DFT results

compound & case & functional & remark & result \\
\hline
elementary step acac* → CH$_3$C(O)CHC(CH$_2$)O* + H* on the (111) surface of molybdenum & acac: acetylacetonate & RPBE//rev-vdW-DF2 & not checked against measurements & energy change of the surface reaction, each species adsorbed on its own -0.26 eV \\
H-terminated Si(111) with one H per top-layer Si atom & etch step (*Si)SiH2F + HCl(g) → *SiH + SiH2ClF(g) (HCl breaking the last Si-Si back bond), lateral cell area of 1.15 nm² & r2SCAN+rVV10 & - & silicon-chlorine distance in the transition-state geometry, for the bond that forms 2.58 Å; silicon-hydrogen distance in the transition-state geometry, for the bond that forms 1.80 Å; Cl-H separation at the saddle point (bond broken in the reaction) 1.73 Å; Si-Si distance at the transition state, a bond that the reaction breaks 2.62 Å; lower bound on the imaginary frequency of the transition state 702 cm⁻¹ \\
P21/c ZrO$_2$ co-doped with 12.5% Al on the cation sublattice and 6.25% F on the anion sublattice & fully relaxed, single Zr$_{28}$Al$_4$O$_{60}$F$_4$ SQS & r2SCAN+rVV10 & - & lattice parameter β of the monoclinic cell 97.6 degrees; volume per cation site 34.58 Å³ \\
gas-phase dissociative electron attachment e⁻ + InH3(NHMe2) → InH2(NHMe2)⁻ (as loosely held pieces) + H & - & B2GP-PLYP-D3(BJ)//ωB97X-D3(BJ) & not checked against measurements & reaction threshold energy from thermochemistry at 0 K 2.25 eV \\
vapor-phase elimination of atomic O from LaOBr to give LaBr & - & PBE0-D3(BJ)//ωB97X-D3(BJ) & not checked against measurements; a ground state's spin is unsure & bond dissociation energy D_0 7.51 eV \\
Al on Ru's site in amorphous Ru50Zr50 & mean over sites & DFT-r2SCAN & a learned potential made the glass & Q$_B$(Al) 0.70 e; atoms-in-molecules (AIM) volume of Al 12.8 Å³; magnetic moment on Al 0.0 μB; shortest interatomic distance from Al 2.58 Å \\
Sc-substituted m-phase ZrO$_2$ (P21/c) with a Sc cation fraction of 6.25% and a compensating O-vacancy fraction of 1.56% & epitaxially strained to the (111) plane of the polar phase at +1% biaxial strain, in its own lowest-energy orientation, single Zr$_{30}$Sc$_2$O$_{63}$ SQS & r2SCAN+rVV10 & - & volume per cation site 33.52 Å³; mean biaxial stress (tension positive) -4.4 GPa \\
Ir(111), with a quarter layer of O in fcc hollows (2×2) & N atom (bonded to N, and to Ir of the surface) of intact adsorbed N2, coverage 0.98 per nm² & PBEsol ΔSCF on r2SCAN+rVV10 geometries & - & binding energy E$_b$ of the nitrogen 1s level with respect to the Fermi energy after calibration to one experimental line 400.57 eV \\